Calculated properties

underdense amorphous InGaZnO4 of density 5.53 g/cm³, In atom (bonded to 5 O at 2.03 to 2.17 Å), pristine, quenched model 4
functional: r²SCAN with semicore states
remark: such values missed their lab check, which had only other elements; a learned potential made the glass; the sign means little, as η is near 1
quadrupole coupling C_Q of ¹¹⁵In: 225 MHz